Simulation summary

With PBEsol, we obtain for Na2ZrMoO6 in R3 a formation energy per atom of -2.48 eV per atom.
With MS2, we obtain for Ru4YLaSb4 in C2/m (remark: doubtful: it includes the strain energy of another functional's geometry) a formation energy per atom of -0.52 eV per atom.
With PBEsol, we obtain for PbSi5 in C2/m a formation energy per atom of 0.19 eV per atom.
With rev-vdW-DF2, we obtain for Ni3Pt2Co3 in P4mm a formation energy per atom of -0.06 eV per atom.
Calculations on AlInOs2Sc4 in Pmmm with PBE yield a formation energy per atom of -0.51 eV per atom.
Calculations on ZnAg2Li4Ge in R3m with PBE+D3(BJ) (remark: doubtful: it includes the strain energy of another functional's geometry) yield a formation energy per atom of -0.31 eV per atom.
Calculations on TiSiO4 in F-43m with PBEsol yield a formation energy per atom of -2.96 eV per atom.
Calculations on Pt6CoHf in P4/mmm with PBEsol yield a formation energy per atom of -0.55 eV per atom.